- Si4O5N2 glass, reaction Si-O + HF → Si-F + H-O of one molecule with one Si-O bond, for one representative 1.59 Å Si–O bond, attacked Si coordinated by 4 O, leaving O by 2 Si, Si–O–Si angle 128°: PBE0-D3(BJ) on r2SCAN+rVV10 geometries (remark: a learned potential made the glass; the attacked bond doesn't fully break) calculated zone-centre energy gap of the cell at the product geometry 6.76 eV
- non-crystalline SiCN hydrogenated to 39 at.% H (cell formula Si36N22C28H54), reaction Si-CH3 + CH3OH → Si-OCH3 + CH4 of one molecule with one Si-CH3 bond, a single 1.87 Å bond, picked for its low TS energy, between the attacked Si (bound to 2 N, 2 C) and the leaving C (bound to 3 H, 1 Si, angles to the bond 109°, 110°, 114°): PBE0-D3(BJ) on r2SCAN+rVV10 geometries (remark: the glass is a bond-switching model) calculated Eg(Γ) before the molecule arrives 5.39 eV, calculated supercell band gap at Γ with the unreacted molecule nearby 5.38 eV, calculated supercell bandgap at the Γ point in the transition state 5.40 eV, calculated zone-centre energy gap of the cell at the product geometry 5.41 eV
- CaMgSi2O6 glass, reaction Si-O + H2O → Si-OH + H-O of one molecule with one Si-O bond, scission of one typical 1.59 Å bond, first shell of attacked Si: 4 O, of departing O: 1 Si + 2 Ca, O-centered angles involving this bond 129° and 130°: r2SCAN+rVV10 (remark: a learned potential made the glass; the highest of 2 saddles; the attacked bond doesn't fully break; a higher saddle may lie on the way) calculated supercell bandgap at the Γ point in the transition state 4.58 eV
- As2Se3 glass, reaction As-As + H2O → As-OH + H-As of one molecule with one As-As bond, at one 2.55 Å bond picked as typical, with the attacked As bonded to 2 Se and 1 As, and the leaving As to 2 Se and 1 As at angles of 101° and 103° to the bond: r2SCAN+rVV10 (remark: a learned potential made the glass; the attacked bond doesn't fully break) calculated supercell bandgap at the Γ point in the transition state 1.30 eV, calculated zone-centre energy gap of the cell at the product geometry 1.19 eV
- a-SiOCN (11 at.% H, Si40O40N18C10H14 supercell), reaction Si-N + H2 → Si-H + H-N of one molecule with one Si-N bond, for one 1.73 Å Si–N bond chosen for a low-energy transition state, attacked Si bonded to 2 O, 1 N and 1 C, leaving N bonded to 3 Si at 107° and 135° to that bond: PBE0-D3(BJ) on r2SCAN+rVV10 geometries (remark: the glass is a bond-switching model; the attacked bond doesn't fully break) calculated zone-centre energy gap of the cell at the product geometry 6.66 eV
- H-free amorphous silicon oxycarbide with 9 at.% C (Si42C10O64 model), reaction Si-O + H2 → Si-H + H-O of one molecule with one Si-O bond, for one representative 1.61 Å Si–O bond, attacked Si coordinated by 4 O, leaving O by 2 Si, Si–O–Si angle 129°: r2SCAN+rVV10 (remark: the glass is a bond-switching model) calculated Eg(Γ) before the molecule arrives 5.29 eV, calculated supercell band gap at Γ with the unreacted molecule nearby 5.28 eV
- amorphous Zr2Al2O7, reaction Zr-O + HF → Zr-F + H-O of one molecule with one Zr-O bond, at one 2.38 Å bond picked as typical, with the attacked Zr bonded to 7 O, and the leaving O to 1 Al and 3 Zr at angles of 87°, 90° and 129° to the bond: PBE0-D3(BJ) on r2SCAN+rVV10 geometries (remark: a learned potential made the glass) calculated Eg(Γ) before the molecule arrives 5.81 eV
- Ta2O5 glass, reaction Ta-O + H2 → Ta-H + H-O of one molecule with one Ta-O bond, for one representative 2.02 Å Ta–O bond, attacked Ta coordinated by 6 O, leaving O by 2 Ta, Ta–O–Ta angle 167°: r2SCAN+rVV10 (remark: a learned potential made the glass) calculated Eg(Γ) before the molecule arrives 3.66 eV, calculated supercell band gap at Γ with the unreacted molecule nearby 3.66 eV
- amorphous SrTiO3, reaction Sr-O + H2O → Sr-OH + H-O of one molecule with one Sr-O bond, at one 2.59 Å bond picked as typical, with the attacked Sr bonded to 7 O, and the leaving O to 1 Ti and 3 Sr at angles of 89°, 97° and 110° to the bond: PBE0-D3(BJ) on r2SCAN+rVV10 geometries (remark: a learned potential made the glass; the attacked bond doesn't fully break) calculated supercell bandgap at the Γ point in the transition state 5.27 eV, calculated zone-centre energy gap of the cell at the product geometry 5.20 eV
- ZrSiO4 glass, reaction Si-O + H2O → Si-OH + H-O of one molecule with one Si-O bond, at a representative 1.58 Å Si–O bond, attacked Si coordinated by 4 O, leaving O by 1 Si and 1 Zr, Si–O–Zr angle 140°: PBE0-D3(BJ) on r2SCAN+rVV10 geometries (remark: a learned potential made the glass) calculated Eg(Γ) before the molecule arrives 6.17 eV, calculated supercell band gap at Γ with the unreacted molecule nearby 6.12 eV
- Al2O3 glass, reaction Al-O + CH3OH → Al-OCH3 + H-O of one molecule with one Al-O bond, single reaction site chosen for low E_product, 1.72 Å bond, first shell of attacked Al: 4 O, of leaving O: 3 Al, θ at O = 127° and 148° relative to the bond: PBE0-D3(BJ) on r2SCAN+rVV10 geometries (remark: a learned potential made the glass) calculated Eg(Γ) before the molecule arrives 6.23 eV
- organosilica glass (SiCOH) with Si:CH3 = 3:2 (model composition Si27C18O45H54), reaction Si-O + HF → Si-F + H-O of one molecule with one Si-O bond, one site picked for a low-lying TS, d(Si–O) = 1.63 Å, ∠Si–O–Si = 134°, attacked Si bound to 3 O + 1 C, leaving O to 2 Si: PBE0-D3(BJ) on r2SCAN+rVV10 geometries (remark: the glass is a bond-switching model; the highest of 2 saddles) calculated supercell bandgap at the Γ point in the transition state 7.88 eV
- Si2N2O glass, reaction Si-N + H2 → Si-H + H-N of one molecule with one Si-N bond, one representative bond, length 1.73 Å, reacting Si center with 1 O and 3 N neighbors, departing N with 3 Si at 86° and 119° relative to the bond: PBE0-D3(BJ) on r2SCAN+rVV10 geometries (remark: a learned potential made the glass; the attacked bond doesn't fully break) calculated zone-centre energy gap of the cell at the product geometry 5.78 eV
- amorphous SiO2 containing one OH for every six silicon atoms (simulated as Si36O75H6), reaction Si-O + HF → Si-F + H-O of one molecule with one Si-O bond, for one representative 1.61 Å Si–O bond, attacked Si coordinated by 4 O, leaving O by 2 Si, Si–O–Si angle 156°: PBE0-D3(BJ) on r2SCAN+rVV10 geometries (remark: the glass is a bond-switching model) calculated Eg(Γ) before the molecule arrives 8.18 eV, calculated supercell band gap at Γ with the unreacted molecule nearby 8.18 eV
- hydrogenated amorphous Si network (H12Si108) in which 10% of the atoms are H, reaction Si-Si + H2O → Si-OH + H-Si of one molecule with one Si-Si bond, one typical site, d(Si–Si) = 2.35 Å, attacked Si bound to 4 Si, leaving Si to 4 Si, ∠(attacked–leaving–neighbor) = 98°, 100°, 102°: PBE0-D3(BJ) on r2SCAN+rVV10 geometries (remark: a learned potential made the glass) calculated Eg(Γ) before the molecule arrives 2.23 eV, calculated supercell band gap at Γ with the unreacted molecule nearby 2.13 eV, calculated zone-centre energy gap of the cell at the product geometry 2.28 eV
- Y2O3 glass, reaction Y-O + H2O → Y-OH + H-O of one molecule with one Y-O bond, one typical site with d(Y–O) = 2.49 Å, CN(attacked Y) = 5 O, CN(leaving O) = 4 Y, ∠Y–O–Y = 102°, 114° and 115° to this bond: PBE0-D3(BJ) on r2SCAN+rVV10 geometries (remark: a learned potential made the glass) calculated Eg(Γ) before the molecule arrives 5.94 eV
- hydrogenated amorphous silicon-carbon alloy (a-SiC:H) with 42 at.% H (model composition Si40C44H60), reaction Si-CH3 + HF → Si-F + CH4 of one molecule with one Si-CH3 bond, at a representative 1.86 Å Si–C bond, with the attacked Si coordinated by 4 C, and the leaving C by 3 H and 1 Si at 107°, 113° and 114° to that bond: PBE0-D3(BJ) on r2SCAN+rVV10 geometries (remark: the glass is a bond-switching model) calculated Eg(Γ) before the molecule arrives 4.35 eV, calculated supercell band gap at Γ with the unreacted molecule nearby 4.36 eV, calculated supercell bandgap at the Γ point in the transition state 4.27 eV, calculated zone-centre energy gap of the cell at the product geometry 4.39 eV
- Nb2O5 glass, reaction Nb-O + H2O → Nb-OH + H-O of one molecule with one Nb-O bond, one bond chosen for a low-lying TS, d(Nb–O) = 3.99 Å, ∠Nb–O–Nb = 55° and 167° from this bond, 6 O on the attacked Nb, 2 Nb on the leaving O: r2SCAN+rVV10 (remark: a learned potential made the glass) calculated Eg(Γ) before the molecule arrives 3.06 eV
- amorphous Hf2Si2O5N2, reaction Si-O + HF → Si-F + H-O of one molecule with one Si-O bond, at one 1.62 Å bond picked for a low transition state, with the attacked Si bonded to 3 O and 1 N, and the leaving O to 2 Si at an angle of 132° to the bond: PBE0-D3(BJ) on r2SCAN+rVV10 geometries (remark: a learned potential made the glass) calculated Eg(Γ) before the molecule arrives 4.85 eV
- amorphous Al2SiO5, reaction Si-O + HF → Si-F + H-O of one molecule with one Si-O bond, at one 1.7 Å bond picked as typical, with the attacked Si bonded to 4 O, and the leaving O to 2 Si and 1 Al at angles of 92° and 139° to the bond: r2SCAN+rVV10 (remark: a learned potential made the glass) calculated Eg(Γ) before the molecule arrives 4.51 eV, calculated supercell band gap at Γ with the unreacted molecule nearby 4.53 eV, calculated supercell bandgap at the Γ point in the transition state 4.55 eV, calculated zone-centre energy gap of the cell at the product geometry 4.32 eV
- borosilicate glass with a 4:15 molar ratio of boron to silicon (model composition Si30B8O72), reaction Si-O + HF → Si-F + H-O of one molecule with one Si-O bond, for one representative 1.61 Å Si–O bond, attacked Si coordinated by 4 O, leaving O by 2 Si, Si–O–Si angle 148°: PBE0-D3(BJ) on r2SCAN+rVV10 geometries (remark: the glass is a bond-switching model) calculated Eg(Γ) before the molecule arrives 8.24 eV, calculated supercell band gap at Γ with the unreacted molecule nearby 8.26 eV, calculated supercell bandgap at the Γ point in the transition state 8.20 eV, calculated zone-centre energy gap of the cell at the product geometry 8.22 eV
- non-crystalline SiCN hydrogenated to 21 at.% H (cell formula Si46N32C26H28), reaction Si-H + NH3 → Si-NH2 + H2 of one molecule with one Si-H bond, at a representative 1.49 Å Si–H bond, with the attacked Si coordinated by 1 H, 1 N and 2 C, and the leaving H by 1 Si: PBE0-D3(BJ) on r2SCAN+rVV10 geometries (remark: the glass is a bond-switching model; this glass's gap and easiest reactions may be those of defects; the highest of 2 saddles; a higher saddle may lie on the way) calculated supercell bandgap at the Γ point in the transition state 3.93 eV
- amorphous Si3N4, reaction Si-N + HCl → Si-Cl + H-N of one molecule with one Si-N bond, at one 1.68 Å bond picked as typical, with the attacked Si bonded to 4 N, and the leaving N to 3 Si at angles of 126° and 137° to the bond: PBE0-D3(BJ) on r2SCAN+rVV10 geometries (remark: a learned potential made the glass) calculated Eg(Γ) before the molecule arrives 5.20 eV
- amorphous ZrO2, reaction Zr-O + HCl → Zr-Cl + H-O of one molecule with one Zr-O bond, at one 2.18 Å bond picked as typical, with the attacked Zr bonded to 7 O, and the leaving O to 3 Zr at angles of 102° and 103° to the bond: PBE0-D3(BJ) on r2SCAN+rVV10 geometries (remark: a learned potential made the glass; the molecule splits at another bond first; the attacked bond doesn't fully break) calculated zone-centre energy gap of the cell at the product geometry 5.94 eV
- amorphous TiO2, reaction Ti-O + HF → Ti-F + H-O of one molecule with one Ti-O bond, at one 1.88 Å bond picked for a low transition state, with the attacked Ti bonded to 6 O, and the leaving O to 3 Ti at angles of 94° and 131° to the bond: PBE0-D3(BJ) on r2SCAN+rVV10 geometries (remark: a learned potential made the glass; the attacked bond doesn't fully break; a higher saddle may lie on the way) calculated supercell bandgap at the Γ point in the transition state 4.96 eV
- organosilicate glass (SiCOH) with CH3/Si = 1 (Si22C22O33H66 model), reaction Si-O + H2O → Si-OH + H-O of one molecule with one Si-O bond, at a typical Si–O–Si linkage of 130°, breaking bond 1.63 Å, target Si bonded to 3 O and 1 C, leaving O to 2 Si: PBE0-D3(BJ) on r2SCAN+rVV10 geometries (remark: the glass is a bond-switching model) calculated Eg(Γ) before the molecule arrives 7.65 eV, calculated supercell band gap at Γ with the unreacted molecule nearby 7.69 eV, calculated supercell bandgap at the Γ point in the transition state 7.46 eV, calculated zone-centre energy gap of the cell at the product geometry 7.64 eV
- amorphous sp²-BN, reaction B-N + H2 → B-H + H-N of one molecule with one B-N bond, one bond chosen for a low-lying TS, d(B–N) = 1.48 Å, ∠B–N–B = 102° and 143° from this bond, 3 N on the attacked B, 3 B on the leaving N: r2SCAN+rVV10 (remark: the glass is a bond-switching model) calculated Eg(Γ) before the molecule arrives 2.60 eV, calculated supercell band gap at Γ with the unreacted molecule nearby 2.60 eV, calculated zone-centre energy gap of the cell at the product geometry 2.68 eV
- amorphous SiBCN with 8% H (modelled as Si28B24N54C8H10), reaction Si-N + NH3 → Si-NH2 + H-N of one molecule with one Si-N bond, at one 1.74 Å bond picked as typical, with the attacked Si bonded to 4 N, and the leaving N to 1 B and 2 Si at angles of 116° and 121° to the bond: r2SCAN+rVV10 (remark: the glass is a bond-switching model; this glass's gap and easiest reactions may be those of defects) calculated Eg(Γ) before the molecule arrives 2.74 eV, calculated supercell band gap at Γ with the unreacted molecule nearby 2.75 eV
- hydrogenated amorphous silicon nitride (SiN:H) with 20% H (modelled as Si44N62H26), reaction Si-H + HBr → Si-Br + H2 of one molecule with one Si-H bond, at one 1.48 Å bond picked as typical, with the attacked Si bonded to 1 H and 3 N, and the leaving H to 1 Si: PBE0-D3(BJ) on r2SCAN+rVV10 geometries (remark: the glass is a bond-switching model) calculated Eg(Γ) before the molecule arrives 6.01 eV, calculated supercell band gap at Γ with the unreacted molecule nearby 5.97 eV, calculated supercell bandgap at the Γ point in the transition state 4.39 eV, calculated zone-centre energy gap of the cell at the product geometry 5.95 eV
- fluorosilicate glass (SiOF) with 7% F (modelled as Si36F8O68), reaction Si-O + H2 → Si-H + H-O of one molecule with one Si-O bond, at one 1.62 Å bond picked as typical, with the attacked Si bonded to 4 O, and the leaving O to 2 Si at an angle of 150° to the bond: r2SCAN+rVV10 (remark: the glass is a bond-switching model) calculated Eg(Γ) before the molecule arrives 6.45 eV, calculated supercell band gap at Γ with the unreacted molecule nearby 6.49 eV, calculated supercell bandgap at the Γ point in the transition state 5.65 eV, calculated zone-centre energy gap of the cell at the product geometry 6.26 eV
- SiO2 glass, reaction Si-O + H2S → Si-SH + H-O of one molecule with one Si-O bond, attack on the Si of an SiO4 unit at one 1.64 Å bond chosen for a low saddle point, leaving O shared by 2 Si with a bridging angle of 128°: PBE0-D3(BJ) on r2SCAN+rVV10 geometries (remark: a learned potential made the glass) calculated Eg(Γ) before the molecule arrives 8.24 eV, calculated supercell band gap at Γ with the unreacted molecule nearby 6.03 eV, calculated supercell bandgap at the Γ point in the transition state 6.55 eV, calculated zone-centre energy gap of the cell at the product geometry 6.45 eV
- borophosphosilicate glass with three B and two P to 14 Si (modelled as Si28B6P4O75), reaction B-O + HF → B-F + H-O of one molecule with one B-O bond, at one 1.35 Å bond picked for a low product, with the attacked B bonded to 3 O, and the leaving O to 1 B and 1 Si at an angle of 134° to the bond: r2SCAN+rVV10 (remark: the glass is a bond-switching model) calculated Eg(Γ) before the molecule arrives 5.71 eV, calculated supercell band gap at Γ with the unreacted molecule nearby 5.71 eV